{"compound": "Rb2GeBr2I2", "space_group": "I4/mmm", "method": "HSE", "ΔHf [eV/atom]": -1.3}
{"compound": "In2Ir", "space_group": "Fm-3m, no. 225", "system": "at the lattice parameters of IrPb2", "method": "r²SCAN", "elastic modulus C44 [GPa]": 30.47, "Voigt-Reuss-Hill Poisson ratio ν_VRH": 0.263, "isotropic aggregate VP [km/s]": 3.084, "transverse sound velocity vt of the polycrystalline aggregate [km/s]": 1.749, "θD from elastic constants [K]": 199.7}
{"compound": "Pt2HfS6", "space_group": "C2/m, no. 12", "method": "vdW-DF-C09", "hole eff. mass (directional harmonic avg.) [m₀]": 1.770}
{"compound": "TlU2Se6", "space_group": "Immm, no. 71", "system": "+3.6% equibiaxial strain in (001)", "method": "OFR2", "DOS within ~0.2 eV of EF [states/eV per atom]": 0.807, "spin polarization P close to the Fermi level [%]": 85.71, "largest on-site spin moment [μB]": 1.855}